Computed values

## α-cristobalite SiO₂(101) with a single-silanol surface concentration of 4.9 × 10¹⁴ cm⁻², reaction O-Si(NMe2)3* + H2O → O-Si(NMe2)2(OH)* + HNMe2 (co-reactant's ligand exchange; following O-H* + Si(NMe2)4 → O-Si(NMe2)3* + HNMe2; the grafted Si is bonded to one O of the surface), 1.63 nm² supercell
transition-state theory on r2SCAN+rVV10 results
remark: this method missed its lab check on barriers
log10 of the rate constant of crossing the barrier in s⁻¹ (from the adsorbed state, 300 °C): 2.0
log10 of the rate constant of crossing the barrier in s⁻¹ (from the adsorbed state, 400 °C): 3.4

## pristine Cu(110), C atom (in CO; bonded to O, and to Cu of the surface) of the adsorbed product of the step CoCp(CO)2 → Co(C5H5)(CO)* + CO*, coverage = 0.93/nm2
r2SCAN on r2SCAN+rVV10 geometries results
remark: the product may have lower forms
Bader charge of C (ground state): 0.96 e
Bader charge of C (with the core hole, counting its charge): 0.26 e
adsorbate's gain of Bader electrons with the core hole (which overstates the charge transfer): 1.14

## H-saturated 3C-SiC(001) (2×1) surface, reaction SiH4(g) + H* → SiH3* + H2(g) (exchange with a surface group; the molecule's Si atom gives one of its own H atoms to the leaving group, and takes the surface's) at a surface Si atom, 1.52 nm² surface cell
ωB97M-V//r2SCAN+rVV10 results
remark: not checked against measurements
activation barrier (from the adsorbed state): 2.50 eV
transition-state energy (relative to the separated reactants): 2.28 eV
reverse barrier (from the adsorbed products): 2.14 eV
overall barrier (largest rise from any state to a later one, desorption included): 2.50 eV

## Si₃H₈* dissociation to SiH₃SiHSiH₃* + H* on the (110) face of Si-terminated Mo₃Si carrying 3.0 CO per nm², surface cell area 1.35 nm²
harmonic transition-state theory on RPBE//rev-vdW-DF2 results
remark: it may split as it lands
log10 of the forward rate constant in s⁻¹ (200 °C): 7.9
log10 of the forward rate constant in s⁻¹ (300 °C): 8.8
log10 of the forward rate constant in s⁻¹ (400 °C): 9.5

## Cl diffusion in bulk hcp Ru
RPBE results
remark: the same calculation in r2SCAN missed its lab check
activation energy including any defect formation: 3.82 eV

## low-density amorphous InGaZnO₄ (5.53 g/cm³), H atom (neighbours Zn at 1.66 Å (which has 3 O), Zn at 1.68 Å (3 O); nearest O at 2.76 and 2.76 Å) at two interstitial H from a split H2 (charge 0; as one H on metal and a hydroxyl; the metals nearest to either H are Zn at 1.7 Å, Zn at 1.7 Å, Zn at 2.3 Å, Ga at 2.4 Å and Ga at 2.6 Å)
HSE06 on r2SCAN geometries results
remark: such values missed their lab check, which had only other elements; a learned potential made the glass
quadrupole coupling C_Q of ²H: 0.055 MHz
field-gradient asymmetry η: 0.65

## 2D MoS₂ (one layer) with added O at 5.7 nm⁻², recoil ejection of S from the surface, kick along the outward normal to the S atom, which has 2 S-Mo and 1 S-S bonds to the surface and lies 4.55 Å below the highest atom, 1.40 nm² cell at 0 K, one trajectory after a recoil of 6.802 eV
r2SCAN molecular dynamics results
magnetic moment within the S's atomic spheres (at 8.56 fs): 0.00 μB
magnetic moment within the S's atomic spheres (at 18.58 fs): 0.42 μB
magnetic moment within the S's atomic spheres (at 28.56 fs): 0.51 μB
magnetic moment within the S's atomic spheres (at 42.61 fs): 1.01 μB
magnetic moment within the S's atomic spheres (at 58.8 fs): 1.18 μB
magnetic moment within the S's atomic spheres (at 76.29 fs): 1.19 μB

## In-Zn-O in the amorphous phase (In:Zn at. ratio 2:1), Zn atom (bonded to 5 O; to 4 O without the defect; 1.53 Å from the defect) at an O vacancy (charge +2; the missing O was bonded to 2 In and 1 Zn; nearest metals Zn at 1.5 Å, In at 2.1 Å, Zn at 2.7 Å, In at 2.9 Å and Zn at 3.1 Å)
DFT (r2SCAN) results
remark: not checked against measurements; a learned potential made the glass; without the cell's charged background, about 0.2 eV higher per unit of positive charge; with the core hole its sign may differ
initial-state Zn 1s binding-energy shift (relative to its element's mean in the defect-free film): -0.33 eV
initial-state Zn 1s binding-energy shift (relative to the same atom without the defect): -0.26 eV

## monoclinic HfO2 in P21/c, Al on Hf's site next to W on Hf's site, charge -1, spin 1, about C1 symmetry, nucleus: W with 7 O at 2.04 to 2.20 Å, part of the defect and with the most spin
r2SCAN on HSE06 geometries results
remark: transition-metal guests' couplings missed their lab check; the orbital term is left out, and may be large; the isotropic part lacks core polarization; in a test radical the isotropic part was over 25% off the all-electron value
axial ¹⁸³W hyperfine coupling b (A∥ = a + 2b): -8.24 MHz

## Ga-Zn-O in the amorphous phase (Ga:Zn at. ratio 1:5), Zn atom (with a share of the trapped electrons; neighbours O at 1.89 and 1.93 Å; nearest metal Ga at 2.45 Å; 1.57 Å from the defect) at an O vacancy (charge 0; the missing O was bonded to 1 Ga and 2 Zn; nearest metals Zn at 1.6 Å, Zn at 1.6 Å, Ga at 1.6 Å, Zn at 3.2 Å and Zn at 3.4 Å)
LAK on r2SCAN geometries results
remark: such values missed their lab check; a learned potential made the glass
quadrupole coupling C_Q of ⁶⁷Zn: 36.0 MHz
field-gradient asymmetry η: 0.29

## α-GaN, Fe_Ga-Liᵢ, charge +1, spin 5/2, about Cs symmetry, nucleus: Ga with 4 N at 1.94 to 1.95 Å, 3.19 Å from the atom with the most spin, mean of 2 alike, the higher in isotropic coupling's size of 2 such
PBEsol on HSE06 geometries results
remark: the isotropic part lacks core polarization
isotropic ⁶⁹Ga hyperfine coupling a: 9.90 MHz
axial ⁶⁹Ga hyperfine coupling b (A∥ = a + 2b): 1.23 MHz

## amorphous phase of In-Ga-Zn-O with 2:1:3 cation stoichiometry, O atom (bonded to 1 In and 3 Zn; 3.37 Å from the defect) at an O vacancy (charge +2; the missing O was bonded to 1 In, 1 Ga and 2 Zn; nearest metals Zn at 2.1 Å, Zn at 2.3 Å, In at 2.4 Å, Ga at 2.4 Å and Zn at 3.3 Å)
DFT (r2SCAN) results
remark: not checked against measurements; a learned potential made the glass; without the cell's charged background, about 0.2 eV higher per unit of positive charge; with the core hole its sign may differ
initial-state O 1s binding-energy shift (relative to its element's mean in the defect-free film): -0.36 eV
initial-state O 1s binding-energy shift (relative to the same atom without the defect): 0.25 eV

## a single Zr adatom on Ta(110)
r2SCAN+rVV10 results
distance to the nearest Ta atom (at its lowest site): 2.71 Å
height above the clean surface's outermost atom (at its lowest site): 2.05 Å
Bader charge (at its lowest site): 0.51 e
magnitude of its Hirshfeld spin moment (at its lowest site): 0.00 μB

## amorphous phase of In-Ga-Zn-O with 2:3:1 cation stoichiometry, O atom (bonded to 2 In and 1 Ga; 3.76 Å from the defect) at an O vacancy (charge +2; the missing O was bonded to 1 In and 2 Ga; nearest metals Ga at 2.2 Å, In at 2.2 Å, Ga at 2.8 Å, Zn at 3.0 Å and In at 3.1 Å)
DFT (r2SCAN) results
remark: such values missed their lab check; a learned potential made the glass
quadrupole coupling C_Q of ¹⁷O: 5.03 MHz
field-gradient asymmetry η: 0.41

## zinc-blende GaP in #216, Gaᵢ, spin magnetic moments of 1 and 0 μB in charge states +2 and +1, respectively, metastable in charge state +1
hybrid DFT (HSE06) results
remark: such barriers missed their lab check, and real ones can be far lower
classical capture barrier from the configuration-coordinate curves (hole capture at charge +1): 0.45 eV
Marcus capture barrier (hole capture at charge +1): 0.54 eV

## cubic Sc₂O₃ in #206, Zr_Sc, charge state +1, at the Sc site coordinated by 6 O at 2.08–2.16 Å
DFT (r2SCAN) results
remark: such values missed their lab check
initial-state O 1s binding-energy shift from the perfect crystal (mean over 2 atoms 2.1 Å from the defect's centre, the lower in value of 2 sorts there): 0.51 eV
initial-state O 1s binding-energy shift from the perfect crystal (mean over 4 atoms 2.1 Å from the defect's centre, the higher in value of 2 sorts there): 0.59 eV
initial-state O 1s binding-energy shift from the perfect crystal (mean over 2 atoms 3.7 Å from the defect's centre): 0.22 eV

## NbAl3 in I4/mmm, dissolved Cd, rich limits set by the pure elements or spontaneous vacancies, ignoring other compounds
optB86b-vdW on r2SCAN geometries results
remark: the same calculation in r2SCAN missed its lab check
equilibrium activation energy of diffusion by Al vacancies, from its most stable site (Nb-rich): 2.58 eV
equilibrium activation energy of diffusion by Al vacancies, from its most stable site (Al-rich): 3.14 eV

## an N dangling bond (backed by two Si) with Se in place of the N near the interface of Si3N4 on the polar faces of Al0.25Ga0.75N, 1.8 Å into the amorphous Si3N4 from interface 2, the N face, (000-1), of Al0.25Ga0.75N against Si3N4
hybrid DFT (HSE06) results
remark: one site in one model; this method missed its lab check
transition level above valence band of Al0.25Ga0.75N (+1/0): 1.31 eV

## H-terminated Ge(110) (one H per surface Ge atom), etch step Br2(g) → Br (on a further Ge) + Br (on the site's own Ge), with the surface's Ge-Ge and Ge-Ge parted, and Ge-H formed (the first reaction of Br2 near the Ge-Ge chain bond of (*Ge)(*GeH)2GeH), 1.36 nm² surface cell
HSE06-D3(BJ)//r2SCAN+rVV10 results
remark: not checked against measurements
adsorption energy before reaction (negative if bound): -0.37 eV
reaction energy (from the separated reactants to the product): -0.66 eV

## chlorinated α-Al₂O₃(0001) surface with 5.1 terminal Cl/nm² and 5.1 bridging OH/nm², etch step *AlCl + HCl(g) → *AlCl-Cl + H (on 1 O) (HCl splitting its H-Cl bond), 1.37 nm² surface cell
r2SCAN+rVV10 results
remark: not checked against measurements; a lower path may exist
activation barrier (from the adsorbed state): 0.70 eV
transition-state energy (relative to the separated reactants): 0.51 eV
reverse barrier: 0.56 eV
overall barrier (largest rise from any state to a later one): 0.70 eV

## amorphous phase of In-Ga-Zn-O with 3:1:1 cation stoichiometry, In atom (bonded to 6 O at 2.05 to 2.46 Å), quenched structure 5, no defects
LAK on r2SCAN geometries results
remark: such values missed their lab check, which had only other elements; a learned potential made the glass
quadrupole coupling C_Q of ¹¹⁵In: -341 MHz

## ZrSiO₄ (amorphous), reaction Si-O + NH3 → Si-NH2 + H-O of one molecule with one Si-O bond, scission of one typical 1.64 Å bond, first shell of attacked Si: 4 O, of departing O: 1 Si + 2 Zr, O-centered angles involving this bond 113° and 132°
r2SCAN+rVV10 results
remark: barely checked against measurements; a learned potential made the glass; other bonds change too; probably about 0.2 eV too low, to judge by coupled cluster on molecules; the search is unsure in glasses with a metal
transition-state energy (relative to the free gas and the empty glass): 1.99 eV

## gas-phase ligand exchange between Ti(CH₃)Br₃ and Al(CH₃)₃ to form Ti(CH₃)₂Br₂ and Al(CH₃)₂Br
transition-state theory with Eckart tunneling on ωB97M-V//ωB97X-D3(BJ) results
remark: not checked against measurements; a lower saddle may exist; overstated, as the saddle lies below the reactants
log10 of the rate constant in cm³ molecule⁻¹ s⁻¹ (100 °C, high-pressure limit): -14.9
log10 of the rate constant in cm³ molecule⁻¹ s⁻¹ (200 °C, high-pressure limit): -15.0
log10 of the rate constant in cm³ molecule⁻¹ s⁻¹ (300 °C, high-pressure limit): -15.0
log10 of the rate constant in cm³ molecule⁻¹ s⁻¹ (400 °C, high-pressure limit): -15.0

## H interstitial in amorphous In-La-O (In:La = 5:1)
HISS results
remark: a learned potential made the glass; not checked against measurements; a larger cell would probably lower r2SCAN's barrier at some sites
standard deviation over sites of the lowest single-hop barrier (charge -1, from H on metal to a hydroxyl): 0.48 eV

## (001)-oriented polar orthorhombic Hf₀.₅Zr₀.₅O₂ (space group Pca2_1) between short-circuited oxygen-terminated RuO₂(100) electrodes, 8 cation planes thick, ordered alloy, rutile RuO2 strained to fit the film, abrupt single-domain model, polarization counted from cubic fluorite, with 1 O removed for each outermost cation at its top interface, polarized away from the top interface
PBEsol with a finer k-mesh on r2SCAN+rVV10 geometries results
remark: the same calculation in HSE06 missed its lab check; an electrode reconstructed; sensitive to spin
electron barrier (interface that the polarization points away from): 1.89 eV
electron barrier (interface that the polarization points toward): 1.49 eV
hole barrier (interface that the polarization points away from): 2.14 eV
hole barrier (interface that the polarization points toward): 2.54 eV

## pristine Mo(110), Cl atom (bonded to 3 Mo of the surface) of the adsorbed product of the step TaCl5 → TaCl4* + Cl*, coverage = 0.89/nm2
r2SCAN ΔSCF on r2SCAN+rVV10 geometries results
remark: not checked against measurements; the product may have lower forms
core-level Cl 2p3/2 binding-energy shift (relative to Cl bonded to Ta in gaseous TaCl5, a mean over 5 such atoms, after adding the adsorbate-free surface's work function): -2.03 eV
initial-state part of the Cl 2p3/2 shift (relative to Cl bonded to Ta in gaseous TaCl5, a mean over 5 such atoms, after adding the adsorbate-free surface's work function): 0.52 eV
final-state (screening) part of the Cl 2p3/2 shift (relative to Cl bonded to Ta in gaseous TaCl5, a mean over 5 such atoms, after adding the adsorbate-free surface's work function): -2.55 eV

## the reaction Pt(CH2CHCH2)* + H* → Pt* + CH3CHCH2* on Pt(111)
optB88-vdW//rev-vdW-DF2 results
remark: this method puts whole depositions too far uphill
reaction energy (each species adsorbed separately): 0.41 eV

## aqueous conversion of [VO2(C2H4O2)2(H2O)2]⁺ (distorted octahedral, singlet, ligand bound by 2 carboxyl O, protonated at carboxyl O ×2) to [VO(C2H3O2)2(H2O)2]⁺ (pentagonal bipyramidal, singlet, ligand bound by 4 carboxyl O), balanced by liquid water; ligand, in any protonation state: acetate
PBE0-D3(BJ)/SMD//B3LYP-D4 with no outer waters results
remark: not checked against measurements
standard Gibbs energy change at 25 °C: 9.2 kJ/mol

## gas-phase dissociative electron attachment e⁻ + AsMe2(NEtMe) → AsMe2 + NEtMe⁻
ωB97M-V//ωB97X-D3(BJ) results
remark: not checked against measurements
thermochemical threshold energy at 0 K: 1.81 eV

## reaction Ti(CH3CH(CH3)O)4(g) + 2 SiHCl3(g) → TiSi2(s) + 4 CH3C(CH3)O(g) + 6 HCl(g)
ωB97M(2) with measured sublimation enthalpies and rev-vdW-DF2's formation energy of the solid results
remark: the same calculation in ωB97M-V missed its lab check
reaction enthalpy at 298 K: 9.15 eV

## amorphous phase of In-Ga-Zn-O with 1:1:2 cation stoichiometry, Zn atom (bonded to 4 O and 1 H; to 4 O without the defect; 1.85 Å from the defect) at an O vacancy holding two H (charge 0; as two H on metals; the missing O was bonded to 1 Ga and 2 Zn; nearest metals Ga at 1.9 Å, Zn at 1.9 Å, Zn at 2.1 Å, Zn at 3.1 Å and Ga at 3.3 Å)
DFT (r2SCAN) results
remark: not checked against measurements; a learned potential made the glass; with the core hole its sign may differ
initial-state Zn 1s binding-energy shift (relative to its element's mean in the defect-free film): -0.12 eV
initial-state Zn 1s binding-energy shift (relative to the same atom without the defect): -0.08 eV

## amorphous phase of In-Ga-Zn-O with 1:3:2 cation stoichiometry, O atom (bonded to 2 Ga and 2 Zn; 3.22 Å from the defect) at an O vacancy holding one H (charge -1; as H on metal; the missing O was bonded to 2 Ga and 1 Zn; nearest metals Ga at 1.5 Å, Ga at 1.6 Å, Zn at 2.0 Å, Ga at 3.5 Å and Zn at 3.5 Å)
DFT (r2SCAN) results
remark: not checked against measurements; a learned potential made the glass; metals trap two of the electrons, and in HSE06 such forms are almost never as stable as charge +1; without the cell's charged background, about 0.2 eV higher per unit of positive charge; with the core hole its sign may differ
initial-state O 1s binding-energy shift (relative to its element's mean in the defect-free film): 0.24 eV
initial-state O 1s binding-energy shift (relative to the same atom without the defect): -0.22 eV